Calculated properties

- CuPt4Sn (C2/m), (100) slab, 8.8 Å film: r2SCAN surface energy 1.43 J/m²
- hexagonal zinc metatitanate, substitutional Pd impurity at the Zn site (Pd_Zn), 1 in 8: r2SCAN net spin moment of the cell 2 μB, largest spin moment on one atom 1.294 μB
- CoGa2 (Cmcm), (001) surface, 12.1 Å film: r2SCAN work function 4.26 eV
- Si3Y5 (I4/mcm), neutral Y vacancy (V_Y) (8-fold site), 32-atom cell: r2SCAN mean outward shift of the defect site's first shell of neighbours -0.103 Å, largest shift of a host atom 0.613 Å
- Al2CaSi2 (P63/mmc), neutral Si vacancy (V_Si), 30-atom cell: r2SCAN+rVV10 density of states within about 0.4 eV of the Fermi level 0.223 states/eV per atom
- CoNiZr4 (I422): EAM (force field) volume 18.0 Å³ per atom
- AlAs2Ga2Sb (Pm), neutral Ga vacancy (V_Ga) (site 4 of 4), 24-atom cell, from the pure elements: r2SCAN (remark: doubtful) formation energy 2.56 eV
- La2O4Sr (Fd-3m), substitutional Sc impurity at the La site (Sc_La), 1 in 8: HSE06 substitution energy -0.27 eV
- Ge3InIr4Sr2 (P-4m2), neutral Ir vacancy (V_Ir) (site 2 of 3), 30-atom cell: PBEsol density of states within about 0.4 eV of the Fermi level 0.473 states/eV per atom
- MoSSe (P3m1), substitutional Fe impurity at the Mo site (Fe_Mo) (next to 3 S and 3 Se), 1 in 12: r2SCAN+D3(BJ) lattice constant a 3.238 Å, lattice constant c 18.91 Å, mean distance from the doped site to its 6 nearest neighbours 2.406 Å, change in volume per atom -0.100 %
- AgCu3 (P4/mmm), (110) slab, 9.5 Å film: HSE06 (remark: doubtful) work function 4.24 eV
- BaSr3Rh4Co4Sn8 (I4mm): PET-OMat-S (machine-learned potential) bulk modulus 78 GPa